Simulation summary

Compound & Symmetry & Functional & Volume [A^3/atom] \\
\hline
WCuCs$_{3}$SeS$_{4}$ & #11 & PBEsol & 34.7 \\
CuHgTeI & Pna21 & r²SCAN+rVV10 & 30.6 \\
CrHf$_{2}$N$_{4}$ (chromium hafnium nitride) & #55 & r²SCAN & 10.7 \\
In19As14Te7 & P31m & r²SCAN+rVV10 & 30.6 \\
rubidium metatitanate (Rb$_{2}$TiO$_{3}$) & #15 & r²SCAN & 21.0 \\
AgCs$_{2}$SbTe$_{4}$ & #70 & r²SCAN+rVV10 & 39.5 \\
RbHf$_{7}$Nb$_{2}$N$_{10}$ (rubidium hafnium niobium nitride) & #166 & r²SCAN & 12.2 \\
Y$_{2}$AlGe (yttrium aluminum germanide) & #11 & r²SCAN & 23.9 \\